Simulation summary

14H-cadmium diiodide, two-dimensional crystal, number of layers: 1
functional: PBEsol+D3(BJ)
VBM depth below vacuum: 6.2 eV

Zn4S3Se (#8), (010) surface plane, t_film = 5.8 Å
functional: DFT-PBEsol
VBM depth below vacuum: 6.1 eV

LiNbO3-type magnesium metasilicate, (11-20) surface plane, t_film = 9.8 Å
functional: DFT-PBE
VBM depth below vacuum: 6.5 eV

Ga3As2Sb (#9), (010) surface plane, t_film = 3.6 Å
functional: HSE06@PBE
VBM depth below vacuum: 5.5 eV

wurtzite boron monophosphide, (10-10) surface plane, t_film = 8.3 Å
functional: DFT-HSE06
VBM depth below vacuum: 5.6 eV

diindium trisulfide (In2S3) (#148), (11-20) surface plane, t_film = 9.7 Å
functional: DFT-r2SCAN
VBM depth below vacuum: 6.8 eV

Pb2SeTe (R-3m), (11-20) surface, 6.8 Å film
functional: DFT-r2SCAN
remark: doubtful: the k-points may have missed a band edge, or a crossing of bands
VBM depth below vacuum: 4.5 eV

SnCSi6 (R3m), (11-20) surface, 3.7 Å film
functional: PBEsol+SOC
VBM depth below vacuum: 4.7 eV